Simulation summary

formula; case; functional; remark; k∥ (Cartesian, interatomic, along the bond) [eV/Å²]
hydroxylated m-HfO2(-111) with 2.3 terminal and 2.3 bridging OH groups per nm²; band of the antisymmetric In-C stretch of CH3 bonded to In (one mode per cell) at the reacting site after the step O-H* + InMe3 → O-InMe2* + CH4, 1.3 nm² cell; r2SCAN+rVV10; "noisy force constants; the product may have lower forms"; 10.0
OH-terminated amorphous InGaZnO4 (6.9 OH nm⁻²); band of the antisymmetric C-H stretch of CH3 bonded to Al (4 modes per cell) at the reacting site before the step O-H* + O-AlMe2* → (O)2AlMe* + CH4 (earlier: AlMe3 monomer binds at O-H and loses Me as CH4), 1.2 nm² cell; r2SCAN+rVV10; "one small patch, and a learned potential made the glass; noisy force constants"; 29.3